Simulation summary

Formula, System, Functional, Remark, ETS − E(gas-phase reactant) [eV]
the reaction Ru(dmbd)(CO)3* → Ru(CH3C(CH2)C(CH2)CH2)(CO)3* + H* on Ru(10-15) precovered with 1.2 dmbd per nm², "1.69 nm² cell, dmbd: 2,3-dimethylbutadiene", rev-vdW-DF2, this method missed its lab check on clean surfaces' barriers, -3.47